First-principles data

Crystal & Symmetry & Case & Theory & Surface energy per unit area [J/m2] \\
\hline
Eu (europium) & No. 194 & (10$\bar{1}$0) slab, 9.9 Å thick film & SevenNet-l3i5 (machine-learned potential) & 0.23 \\
InAlPSb & No. 156 & (11$\bar{2}$0) slab, 8.5 Å thick film & HSE & 0.40 \\
Hf$_{4}$TiN$_{5}$ & No. 87 & (110) slab, 10.0 Å thick film & SevenNet-l3i5 (machine-learned potential) & 1.94 \\
RbMgSb & P4/nmm & (100) surface, 17.0 Å film & DFT-LDA & 0.51 \\